{"compound": "Sc5Zr2Ta3Os10", "space_group": "I4/mmm", "system": "(118) surface", "method": "r2SCAN", "surface formation energy [J/m^2]": 2.9}
{"compound": "Li₆O₂Te(011) surface", "space_group": "Pnma", "method": "r2SCAN", "surface formation energy [J/m^2]": 0.6}
{"compound": "CuSbSc(112̄1) surface", "space_group": "P6₃mc", "method": "PBEsol", "surface formation energy [J/m^2]": 1.2}
{"compound": "O₃PaRb(100) surface", "space_group": "Pm3̄m", "method": "r2SCAN", "remark": "may be polar", "surface formation energy [J/m^2]": 1.4}
{"compound": "AlO₄W(110) surface", "space_group": "P2₁/c", "method": "r²SCAN+U", "surface formation energy [J/m^2]": 1.5}
{"compound": "BaBi₂O₄(312̄) surface", "space_group": "C2/c", "method": "r²SCAN+U", "surface formation energy [J/m^2]": 0.2}
{"compound": "Cl₂Cu₃S(011) surface", "space_group": "Imm2", "method": "r2SCAN", "surface formation energy [J/m^2]": 0.2}
{"compound": "D023 MnPd3", "space_group": "I4/mmm", "system": "(112) surface", "method": "r2SCAN", "surface formation energy [J/m^2]": 1.7}
{"compound": "OsPt₇Ru₈Sc₁₅V(101̄1) surface", "space_group": "R3m", "method": "PBEsol", "surface formation energy [J/m^2]": 2.1}
{"compound": "SrC2-II", "space_group": "C2/c", "system": "(111) surface", "method": "r²SCAN+rVV10", "surface formation energy [J/m^2]": 0.6}
{"compound": "CaGaLaO₄(121) surface", "space_group": "Pnma", "method": "r2SCAN", "surface formation energy [J/m^2]": 1.1}
{"compound": "PtTa₄Zn₂(130) surface", "space_group": "Cmmm", "method": "r2SCAN", "surface formation energy [J/m^2]": 2.5}
{"compound": "Mg₂P₂Zn(112) surface", "space_group": "I4̄2d", "method": "r2SCAN", "remark": "may be polar", "surface formation energy [J/m^2]": 0.7}
{"compound": "Ba₃HgPd₈(101̄1) surface", "space_group": "R3m", "method": "r2SCAN", "surface formation energy [J/m^2]": 0.9}
{"compound": "B₂Ba₂C₃Ca₃N₄(311) surface", "space_group": "Fmmm", "method": "r2SCAN", "remark": "may be polar", "surface formation energy [J/m^2]": 1.1}
{"compound": "GaPb₂Ta₄(001) surface", "space_group": "I4/mmm", "method": "r2SCAN", "surface formation energy [J/m^2]": 0.1}